First-principles data

At the LAK on r²SCAN geometries level, a Zn atom (bonded to 5 O; 2.42 Å from the defect) at interstitial H (charge -1; as a hydroxyl; nearest metals Zn at 2.4 Å, Zn at 2.4 Å, Zn at 2.4 Å, Zn at 2.4 Å and In at 2.5 Å) in amorphous In-Zn oxide (In:Zn = 1:2) (remark: such values missed their lab check; a learned potential made the glass; it may ionize in a larger cell; metals trap two of the electrons, and in HSE06 such forms are almost never as stable as charge +1) shows a nuclear quadrupole coupling constant C_Q of ⁶⁷Zn of -11.2 MHz. At the HSE06 on r²SCAN geometries level, a Zn atom (bonded to 4 O; to 5 O without the defect; 2.26 Å from the defect) at an O vacancy (charge +2; the missing O was bonded to 1 Ga and 3 Zn; nearest metals Ga at 1.8 Å, Zn at 2.2 Å, Zn at 2.3 Å, Zn at 2.3 Å and Zn at 3.1 Å) in gallium zinc oxide (amorphous, 1 Ga per 2 Zn) (remark: such values missed their lab check; a learned potential made the glass) shows a nuclear quadrupole coupling constant C_Q of ⁶⁷Zn of 32.9 MHz. According to HSE06 on r²SCAN geometries, a Zn atom (with a share of the trapped electrons; neighbours O at 2.00, 2.08 and 2.18 Å; nearest metal Ga at 2.51 Å; 2.6 Å from the defect) at interstitial H (charge -1; as a hydroxyl; nearest metals Ga at 2.4 Å, Ga at 2.6 Å, Zn at 2.6 Å, Ga at 2.7 Å and Zn at 2.9 Å) in gallium zinc oxide (amorphous, 5 Ga per 1 Zn) (remark: such values missed their lab check; a learned potential made the glass; metals trap two of the electrons; includes a lasting rearrangement of the glass) has a nuclear quadrupole coupling constant C_Q of ⁶⁷Zn of -23.6 MHz and an asymmetry parameter of the nuclear quadrupole interaction of 0.74. At the r2SCAN level, a Zn atom (bonded to 4 O at 1.95 to 2.09 Å) in gallium zinc oxide (amorphous, 2 Ga per 1 Zn) (non-defective cell, melt-quench realization 5) (remark: such values missed their lab check; a learned potential made the glass) shows a nuclear quadrupole coupling constant C_Q of ⁶⁷Zn of 21.8 MHz and an asymmetry parameter of the nuclear quadrupole interaction of 0.26. At the HSE06 on r²SCAN geometries level, a Zn atom (with a share of the trapped electrons; neighbours O at 1.95 and 2.05 Å; H at 1.69 Å; nearest metal In at 2.54 Å; 1.69 Å from the defect) at an O vacancy with one H 2.2 Å away (charge -1; as H on metal; the missing O was bonded to 2 In and 1 Zn; the metals nearest to the vacant site are Zn at 1.7 Å, In at 2.0 Å, In at 2.4 Å, Zn at 2.9 Å and Ga at 3.5 Å) in amorphous oxide with a metal composition of In:Ga:Zn = 2:1:2 (remark: such values missed their lab check; a learned potential made the glass; metals trap two of the electrons, and in HSE06 such forms are almost never as stable as charge +1; the sign means little, as η is near 1) shows a nuclear quadrupole coupling constant C_Q of ⁶⁷Zn of -14.1 MHz and an asymmetry parameter of the nuclear quadrupole interaction of 0.94. At the LAK on r²SCAN geometries level, a Zn atom (with a share of the trapped electrons; neighbours O at 1.90, 1.94 and 2.04 Å; nearest metal In at 2.53 Å; 2.26 Å from the defect) at interstitial H (charge -1; as a hydroxyl; nearest metals Zn at 2.3 Å, Zn at 2.4 Å, Zn at 2.5 Å, In at 2.5 Å and Zn at 2.8 Å) in amorphous oxide with a metal composition of In:Ga:Zn = 5:1:6 (remark: such values missed their lab check; a learned potential made the glass; it may ionize in a larger cell; metals trap two of the electrons, and in HSE06 such forms are almost never as stable as charge +1) shows a nuclear quadrupole coupling constant C_Q of ⁶⁷Zn of 17.1 MHz and an asymmetry parameter of the nuclear quadrupole interaction of 0.46. At the LAK on r²SCAN geometries level, a Zn atom (bonded to 4 O; 3.97 Å from the defect) at an O vacancy holding one H (charge +1; as H on metal; the missing O was bonded to 2 Ga and 1 Zn; nearest metals Zn at 1.6 Å, Ga at 1.7 Å, Ga at 3.1 Å, Ga at 3.1 Å and Ga at 3.3 Å) in amorphous In-Ga-Zn oxide (In:Ga:Zn = 1:4:1) (remark: such values missed their lab check; a learned potential made the glass) shows a nuclear quadrupole coupling constant C_Q of ⁶⁷Zn of 23.1 MHz. According to r2SCAN, a Zn atom (bonded to 4 O; 2.57 Å from the defect) at interstitial H (charge +1; as a hydroxyl; nearest metals Zn at 2.4 Å, Ga at 2.4 Å, Zn at 2.6 Å, In at 2.7 Å and Ga at 2.8 Å) in amorphous In-Ga-Zn oxide (In:Ga:Zn = 1:1:4) (remark: such values missed their lab check; a learned potential made the glass; includes a lasting rearrangement of the glass) has a nuclear quadrupole coupling constant C_Q of ⁶⁷Zn of -30.1 MHz and an asymmetry parameter of the nuclear quadrupole interaction of 0.81. According to HSE06 on r²SCAN geometries, a Zn atom (bonded to 4 O at 1.98 to 2.18 Å) in amorphous oxide with a metal composition of In:Ga:Zn = 1:3:2 (non-defective cell, melt-quench realization 8) (remark: such values missed their lab check; a learned potential made the glass) has a nuclear quadrupole coupling constant C_Q of ⁶⁷Zn of -14.7 MHz. At the HSE06 on r²SCAN geometries level, a Zn atom (bonded to 4 O; 2.72 Å from the defect) at an O vacancy holding two H (charge 0; as two H on metals; the missing O was bonded to 2 In and 1 Ga; nearest metals In at 1.8 Å, Ga at 2.0 Å, In at 2.9 Å, Zn at 3.1 Å and In at 3.3 Å) in amorphous oxide with a metal composition of In:Ga:Zn = 3:1:1 (remark: such values missed their lab check; a learned potential made the glass; includes a lasting rearrangement of the glass) shows a nuclear quadrupole coupling constant C_Q of ⁶⁷Zn of 19.5 MHz. At the LAK on r²SCAN geometries level, a Zn atom (bonded to 4 O; 2.02 Å from the defect) at an O vacancy holding one H (charge +1; as H on metal; the missing O was bonded to 1 Ga and 3 Zn; nearest metals Ga at 1.7 Å, Zn at 2.0 Å, Zn at 2.1 Å, Zn at 2.6 Å and Zn at 3.4 Å) in amorphous In-Ga-Zn oxide (In:Ga:Zn = 1:3:6) (remark: such values missed their lab check; a learned potential made the glass) shows a nuclear quadrupole coupling constant C_Q of ⁶⁷Zn of 34.0 MHz. According to r2SCAN, a Zn atom (bonded to 4 O; 3.77 Å from the defect) at an O vacancy (charge +2; the missing O was bonded to 2 Ga and 2 Zn; nearest metals Ga at 1.9 Å, Zn at 2.2 Å, Zn at 2.3 Å, Ga at 3.3 Å and Zn at 3.6 Å) in amorphous Ga-Zn oxide (Ga:Zn = 1:1) (remark: such values missed their lab check; a learned potential made the glass; includes a lasting rearrangement of the glass) has a nuclear quadrupole coupling constant C_Q of ⁶⁷Zn of -29.3 MHz and an asymmetry parameter of the nuclear quadrupole interaction of 0.86. At the r2SCAN level, a Zn atom (neighbours O at 1.94, 1.94 and 2.03 Å; H at 1.76 Å; nearest metal In at 3.08 Å; 1.76 Å from the defect) at an O vacancy holding two H (charge +2; as one H on metal and a hydroxyl; the missing O was bonded to 2 In and 2 Zn; nearest metals Zn at 1.9 Å, In at 2.2 Å, In at 2.5 Å, Zn at 2.6 Å and Ga at 3.3 Å) in amorphous oxide with a metal composition of In:Ga:Zn = 1:1:2 (remark: such values missed their lab check; a learned potential made the glass) shows a nuclear quadrupole coupling constant C_Q of ⁶⁷Zn of -21.4 MHz and an asymmetry parameter of the nuclear quadrupole interaction of 0.70. According to LAK on r²SCAN geometries, a Zn atom (bonded to 4 O; 3.87 Å from the defect) at an O vacancy (charge 0; the missing O was bonded to 4 Zn; nearest metals Zn at 1.5 Å, Zn at 1.7 Å, Zn at 2.4 Å, Zn at 2.9 Å and Zn at 3.0 Å) in gallium zinc oxide (amorphous, 1 Ga per 5 Zn) (remark: such values missed their lab check; a learned potential made the glass; includes a lasting rearrangement of the glass) has a nuclear quadrupole coupling constant C_Q of ⁶⁷Zn of -26.9 MHz. At the HSE06 on r²SCAN geometries level, a Zn atom (bonded to 4 O; 2.48 Å from the defect) at interstitial H (charge -1; as a hydroxyl; nearest metals Zn at 2.5 Å, Zn at 2.6 Å, Zn at 2.7 Å, In at 2.9 Å and Zn at 3.2 Å) in amorphous In-Zn oxide (In:Zn = 1:1) (remark: such values missed their lab check; a learned potential made the glass; it may ionize in a larger cell; metals trap two of the electrons, and in HSE06 such forms are almost never as stable as charge +1) shows a nuclear quadrupole coupling constant C_Q of ⁶⁷Zn of -26.8 MHz. According to LAK on r²SCAN geometries, a Zn atom (bonded to 4 O; 3.66 Å from the defect) at interstitial H (charge +1; as a hydroxyl; nearest metals Zn at 2.2 Å, Zn at 2.3 Å, Zn at 2.5 Å, Zn at 2.7 Å and Zn at 2.7 Å) in indium zinc oxide (amorphous, 1 In per 3 Zn) (remark: such values missed their lab check; a learned potential made the glass) has a nuclear quadrupole coupling constant C_Q of ⁶⁷Zn of 23.4 MHz. According to r2SCAN, a Zn atom (bonded to 5 O at 2.00 to 2.17 Å) in amorphous oxide with a metal composition of In:Ga:Zn = 5:1:3 (non-defective cell, melt-quench realization 5) (remark: such values missed their lab check; a learned potential made the glass) has a nuclear quadrupole coupling constant C_Q of ⁶⁷Zn of -21.1 MHz and an asymmetry parameter of the nuclear quadrupole interaction of 0.85. At the r2SCAN level, a Zn atom (neighbours O at 1.94, 1.96 and 2.03 Å; H at 1.70 Å; nearest metal Zn at 3.00 Å; 1.7 Å from the defect) at an O vacancy holding one H (charge -1; as H on metal; the missing O was bonded to 2 In and 2 Zn; nearest metals Zn at 1.8 Å, In at 2.3 Å, In at 2.4 Å, Zn at 2.7 Å and Zn at 3.6 Å) in indium zinc oxide (amorphous, 1 In per 5 Zn) (remark: such values missed their lab check; a learned potential made the glass; it may ionize in a larger cell; metals trap two of the electrons, and in HSE06 such forms are almost never as stable as charge +1) shows a nuclear quadrupole coupling constant C_Q of ⁶⁷Zn of 12.8 MHz and an asymmetry parameter of the nuclear quadrupole interaction of 0.64. At the HSE06 on r²SCAN geometries level, a Zn atom (neighbours O at 1.90, 2.05 and 2.08 Å; H at 1.66 Å; nearest metal Zn at 2.81 Å; 1.66 Å from the defect) at an O vacancy holding one H (charge -1; as H on metal; the missing O was bonded to 1 In, 1 Ga and 1 Zn; nearest metals In at 1.9 Å, Ga at 2.0 Å, Zn at 2.4 Å, In at 2.5 Å and Ga at 3.0 Å) in amorphous oxide with a metal composition of In:Ga:Zn = 3:2:1 (remark: such values missed their lab check; a learned potential made the glass; it may ionize in a larger cell; metals trap two of the electrons, and in HSE06 such forms are almost never as stable as charge +1; includes a lasting rearrangement of the glass) shows a nuclear quadrupole coupling constant C_Q of ⁶⁷Zn of 30.1 MHz and an asymmetry parameter of the nuclear quadrupole interaction of 0.49. At the HSE06 on r²SCAN geometries level, a Zn atom (bonded to 4 O; 3.71 Å from the defect) at an O vacancy (charge +2; the missing O was bonded to 3 In and 1 Zn; nearest metals In at 2.3 Å, Zn at 2.4 Å, In at 2.7 Å, In at 2.8 Å and In at 3.0 Å) in indium zinc oxide (amorphous, 2 In per 1 Zn) (remark: such values missed their lab check; a learned potential made the glass; includes a lasting rearrangement of the glass) shows a nuclear quadrupole coupling constant C_Q of ⁶⁷Zn of 20.9 MHz.